Computed values

1. H-passivated Si(110) with a single H bonded to every outermost Si atom, reaction Si-H* + B2H6 → Si-B2H5* + H2, simulation cell cross-section 1.25 nm²: HSE06-D3(BJ)//r2SCAN+rVV10 (remark: not checked against measurements) reaction energy from the separated reactants to the separated products 0.06 eV
2. amorphous HfO2 with 6.7 OH/nm², reaction O-H* + Hf(NMe2)4 → O-Hf(NMe2)3* + HNMe2 (Hf(NMe2)4 = tetrakis(dimethylamido)hafnium) at a full inhibitor layer of trimethoxy(propyl)silane (bound by Si(nPr)(OMe)3 + H* → SiC5H13O2* + CH4O; 2.5 per nm²), simulation cell cross-section 1.19 nm²: rev-vdW-DF2//r2SCAN+rVV10 (remark: not checked against measurements; one patch of a glass that a learned potential made) reaction energy from the separated reactants to the adsorbed products 1.02 eV, reaction energy from the separated reactants to the separated products 0.70 eV
3. OH- and NH-terminated β-Si3N4(0001) (6.0 OH/nm², 6.0 NH/nm²), reaction O-H* + Ru(tmm)(CO)3 → O-Ru(CO)3(tmm·H)* (Ru(tmm)(CO)3 = tricarbonyl(trimethylenemethane)ruthenium), simulation cell cross-section 1.50 nm²: rev-vdW-DF2//r2SCAN+rVV10 (remark: not checked against measurements; the slab has a lower form) reaction energy from the separated reactants to the adsorbed products -0.40 eV
4. bare CoSi2(111), ending in a Si-Co-Si trilayer, reaction H2 → H* + H*, 1.10 nm² cell: optB88-vdW//r2SCAN+rVV10 (remark: not checked against measurements) reaction energy from the separated reactants to the adsorbed products -0.47 eV
5. amorphous TiO2 with 4.1 OH/nm², reaction [C6H6N]* + TiCl4 → Cl* + [C6H6N]TiCl3 at a full inhibitor layer of aniline (bound by aniline + OH* → C6H6N* + H2O; 2.7 per nm²), simulation cell cross-section 1.46 nm²: rev-vdW-DF2//r2SCAN+rVV10 (remark: not checked against measurements; in the adsorbed product the ligand only bridges to the surface; one patch of a glass that a learned potential made) reaction energy from the separated reactants to the adsorbed products -0.88 eV
6. Hf2Si2O5N2 in the amorphous state, reaction Si-N + NH3 → Si-NH2 + H-N of one molecule with one Si-N bond, single representative site, d(Si–N) = 1.72 Å, attacked Si coordination: 2 O + 2 N, leaving N coordination: 3 Si, ∠Si–N–Si = 109° and 128° to the breaking bond: r2SCAN+rVV10 (remark: this method missed its lab check on reaction energies; a learned potential made the glass; other bonds change too; the search is unsure in glasses with a metal; the attacked bond doesn't fully break) net reaction energy E_rxn (reference: molecule in vacuum and empty glass matrix, negative values favorable) 1.38 eV
7. bond-breaking step that turns adsorbed Ti(NH2)Br into adsorbed Ti(NH2) plus bromine adatom on N/Ti-terminated TiN(100): RPBE//rev-vdW-DF2 (remark: this method puts whole depositions too far uphill) energy of reaction with all species adsorbed separately 1.43 eV
8. *CH3C(C)CHC + *O → *CH2C(C)CHC + *OH on Ru(0001): rev-vdW-DF2 (remark: not checked against measurements) energy of reaction with all species adsorbed separately 0.64 eV